{"formula": "Mg3TeSe2", "sg": "Cc", "case": "Mg and Te on each other's sites, charge: 0", "xc": "r2SCAN+rVV10", "remark": "ends as another defect, in which an exchanged atom lies far from the site that it was given", "antisite pair formation energy (nearby sites) [eV]": 6.43}